First-principles data

r2SCAN + transition-state theory with a kT/h prefactor run on intact In–O bond close to the interface between amorphous SiO2 and the amorphous InGaZnO4 beneath it (model 2), 0.4 Å into the amorphous SiO2 from interface 1, total charge 0, reaction: among the atoms of In-O + HCl, a step that breaks In-O, In-O and In-O and forms In-O, In-O, In-Cl and Zn-O (remark: one path at one site in one model; a more direct path may be much lower; an end point may not be fully relaxed; may include a change elsewhere in the stack; not checked against measurements) finished: log10 of the forward rate per second (at 125 °C) = 5.6, log10 of the forward rate per second (at 400 °C) = 8.8, log10 of the reverse rate per second (at 125 °C) = 5.8, log10 of the reverse rate per second (at 400 °C) = 9.0